Simulation summary

Formula	Symmetry	Theory	Remark	Net moment [μB per atom]	measured
Fe4 Ga1 Zn1	C2/m, no. 12	r2SCAN	-	1.60	-
thallium tetrachlorozincate (Tl₂ZnCl₄)	Pnma, no. 62	r2SCAN+rVV10	-	0.00	-
Mg14SnTe16	Cm	r2SCAN+rVV10	-	0.00	-
Bi6 Na5 Te12	R3̄m, no. 166	r2SCAN+rVV10	-	0.00	-
Al3 Cu1 Hf1 Sc1	R3̄m, no. 166	r2SCAN	the magnetic order is undecided	0.14	-
lithium aluminum telluride (LiAlTe₂)	Pna2₁, no. 33	r2SCAN+rVV10	-	0.00	-
SrAs2O6	P63/mcm	HSE06	-	0.00	-
Ce1 Cl1 Te1	Pnma, no. 62	r2SCAN+rVV10	the magnetic order is undecided	0.00	-
ZnO	F-43m	HSE06	-	0.00	ZnO (P63mc): saturation moment per atom 0.0045 μB (298 K, defect-induced, 480 nm sputtered oxygen-tuned film; thicker films diamagnetic, SQUID magnetometry)
As36 Co10 Fe2 K3	P3̄, no. 147	PBEsol	-	0.00	-
ordered In₀.₅Al₀.₅F₂	P4/mbm, no. 127	r2SCAN+rVV10	-	0.00	-
nickel dichromate (NiCr₂O₇)	R3̄, no. 148	r2SCAN+U	the magnetic order is undecided	0.05	-
In2 S2 Se1	Pbcn, no. 60	PBEsol	-	0.00	-
N5 Pa4 Te3	P4/nmm, no. 129	r2SCAN	-	0.00	-
NiRu4Al5	P4/m	r2SCAN	-	0.00	-
δ-molybdenum mononitride	P6₃mc, no. 186	PBEsol	-	0.00	-